DFT results

| compound | space group | theory | result |
|---|---|---|---|
| Ru2Ni3 | C2/m, No. 12 | LDA (VWN) | density of states within about 0.4 eV of the Fermi level 1.545 states/eV per atom; spin polarisation near the Fermi level -16.12 %; largest spin moment on one atom 0.408 μB |
| Fe6Co4NiPt | C2/m, No. 12 | rVV10 | density of states within about 0.4 eV of the Fermi level 1.019 states/eV per atom; spin polarisation near the Fermi level -57.19 %; largest spin moment on one atom 2.665 μB |
| TaSe2 | R-3m, No. 166 | v2-sregTM | density of states within about 0.4 eV of the Fermi level 0.485 states/eV per atom |
| Ta2MoWN4 | Amm2 | DFT-HSE06 | density of states within about 0.4 eV of the Fermi level 0.315 states/eV per atom; highest zone-centre vibration of the computed cell 645.6 cm⁻¹; energy of mixing from Mo3WN4 and Ta3WN4 in the P-6m2 structure -1.029 meV/atom |